Simulation summary

clean (110) surface of tungsten, Si atom (in SiH2; bonded to 2 H, and to 3 W of the surface) of reacted SiH3Cl (split into SiH3 (on W) and Cl (on W)), adsorbed at an areal density of 0.88/nm² by RPBE ΔSCF on r2SCAN+rVV10 geometries (remark: its lab check passed, but had no case like this; other products may be lower) → Si 2p3/2 binding energy (referenced to the Fermi level, calibrated to one measured line) 99.82 eV
Langmuir–Hinshelwood step CH3OH* + O* → CH3O* + OH* on the (110) surface of Mo precovered with 6.2 O per nm², slab cell with a surface area of 1.12 nm² by optB88-vdW//rev-vdW-DF2 (remark: not checked against measurements) → ΔE_rxn (species adsorbed separately) -0.50 eV
8-formula-unit SrTiO3 perovskite supercell with 2 Pb substituted for Sr, one quasirandom cell, stress-free, Pm space group, pseudocubic axes ordered a ≤ b ≤ c, monodomain, 0 K, strain fixed by PBEsol (remark: the same calculation in r2SCAN+rVV10 missed its lab check; a very soft mode makes the permittivity uncertain along one axis; the cell is polar, so this may be a frozen ferroelectric's response; its symmetry isn't settled; omits the quantum motion that keeps real SrTiO3 non-polar) → lowest principal value of the static dielectric constant κ 74.9, middle eigenvalue of the static dielectric tensor 162, largest principal zero-frequency dielectric constant 1580
DEZ/InAs(110) (clean surface), molecular adsorbate, areal density 0.64 nm⁻² by RPBE-D3//r2SCAN+rVV10 (remark: the same calculation in r2SCAN+rVV10 missed its lab check) → energy of adsorption, negative when adsorption is favorable -0.77 eV
magnesium aluminate spinel in Fd-3m, niobium on the magnesium site by r2SCAN → minimum Nb–O interatomic distance in charge state +1 2.02 Å, distance of the Nb atom from the lattice site, charge +1 0.01 Å, minimum Nb–O interatomic distance in charge state 0 2.00 Å, distance of the Nb atom from the lattice site, charge 0 0.31 Å, minimum Nb–O interatomic distance in charge state -2 2.00 Å, distance of the Nb atom from the lattice site, charge -2 0.43 Å
a-InGaO (In:Ga = 3:1), O atom (bonded to 3 In; 2.83 Å from the defect) at interstitial H (charge -1; as a hydroxyl; nearest metals Ga at 2.3 Å, In at 2.7 Å, In at 2.8 Å, In at 2.9 Å and In at 3.1 Å) by r2SCAN (remark: not checked against measurements; a learned potential made the glass; metals trap two of the electrons, and in HSE06 such forms are almost never as stable as charge +1; includes a lasting rearrangement of the glass; without the cell's charged background, about 0.2 eV higher per unit of positive charge; with the core hole its sign may differ) → initial-state ΔBE(O 1s) vs. the O mean in the defect-free film -0.35 eV, ΔEB(O 1s, initial state) with respect to the same site in the defect-free cell -0.11 eV
Si2H6 adsorbed on (112)-oriented, Si-terminated tetragonal WSi2 after prior adsorption of 12.9 O atoms/nm², slab cell with a surface area of 1.24 nm² by rev-vdW-DF2 (remark: this method missed its lab check on clean surfaces; the surface itself rearranges; may include a further rebuilding of the surface; it binds differently on the clean surface) → ΔΔE_ads vs. clean surface (positive = weaker binding) -0.22 eV
hydroxylated monoclinic ZrO2(-111) surface (4.5 bridging OH/nm²), C atom (bonded to 2 H, O and C) of intact adsorbed SiMe3(OEt), adsorbed at an areal density of 0.75/nm² by PBEsol ΔSCF on r2SCAN+rVV10 geometries (remark: its lab check passed, but had no case like this; a bond of the surface opens) → binding energy Eb of the carbon 1s level with respect to the vacuum level of the surface without adsorbates (calibrated to one measured line) 291.73 eV
rhombohedral indium gallium zinc oxide (ZnInGaO4) in R3m, chromium on the gallium site by HSE06 (remark: less sure for a partly filled d or f shell; a charge may not be stable; the host's gap may be too narrow; this method missed its lab check) → E(2+/+) - E_VBM 0.19 eV
Ru(0001) surface with a 1/4 ML p(2×2) oxygen adlayer in hcp hollow sites, surface Ru atom (bonded to H and 9 Ru, and to Si of the adsorbate; 1.2 Å below the adsorbate-free surface's top heavy atom) beside intact adsorbed SiH2, adsorbed at an areal density of 0.99/nm² by r2SCAN ΔSCF on r2SCAN+rVV10 geometries (remark: its lab check passed, but had no case like this; a bond of the surface opens) → Ru 3d5/2 binding energy (referenced to the Fermi level, calibrated to one measured line) 279.72 eV, Ru 3d5/2 core-level shift with respect to the substrate line -0.27 eV, initial-state component of the Ru 3d5/2 binding energy shift with respect to the substrate line -0.34 eV, screening component of the substrate-referenced ruthenium 3d5/2 binding-energy shift 0.07 eV
initially bare Si(100), with buckled dimers (p(2×2)), then modified (added H: 1.7 per nm²), recoil ejection of H from the surface, kick along the outward normal to the H atom, which has 1 H-Si bond to the surface and is outermost, 1.18 nm² cell at 0 K by r2SCAN+rVV10 on r2SCAN geometries (remark: the same calculation in r2SCAN missed its lab check on differences between elements' cohesive energies) → unrelaxed removal energy of neutral H (all atoms fixed) 3.50 eV
interstitial C near the interface of SiO2 on 4H-SiC(11-20), 4.7 Å into the amorphous SiO2 from interface 1, bonded to 2 O + 1 Si at charge +2, bonded to 1 O + 2 Si at charge -2 by TASK (remark: one site in one model; includes a wider rearrangement of the stack; the defect moves or rebonds away from this site; not converged with the cell's size; its depth differs with its charge; the same calculation in HSE06 missed its lab check) → U_eff = E(q+1) + E(q−1) − 2E(q) at q = 0 2.69 eV
atomic N adsorbed on diamond(111), with one H on each top C atom, coverage 1.14 per nm², reacted: NH (with H from the surface, on C) by ωB97M-V//r2SCAN+rVV10 (remark: not checked against measurements; other products may be lower) → reactive chemisorption energy, gas-phase reference (negative = exothermic) -2.74 eV
hexagonal zirconium diboride (ZrB2) in P6/mmm, osmium on the zirconium site by optB86b-vdW on r2SCAN geometries (remark: not checked against measurements; may not be converged with the cell's size) → dissolution energy of Os with elemental bulk Os and Zr as reference states 5.12 eV
vacancy-compensated Sr-doped Pca2₁ HfO2, Sr on 3.12% of cation sites and vacancies on 1.56% of O sites, Hf31SrO63 SQS supercell, one configuration, matched to the polar phase's (001) plane at +2% biaxial strain, own lowest-energy orientation by HSE06 on r2SCAN+rVV10 geometries (remark: not checked against measurements) → energy difference from the polar Pca2_1 film, E − E_film(Pca2_1) -11.8 meV per formula unit
rutile (titanium dioxide), manganese on the titanium site, total magnetic moment 4 μB for q = +1 and 3 μB for q = 0 by DD-r2SCAN (remark: the same atoms are lower as another defect; depends on the cell's size; the host also self-traps holes; from an extrapolated curve; such barriers missed their lab check, and real ones can be far lower) → ΔEb for hole capture, q = 0 (classical, from potential energy curves along the configuration coordinate) 0.12 eV, Eb (Marcus), hole capture, q = 0 0.12 eV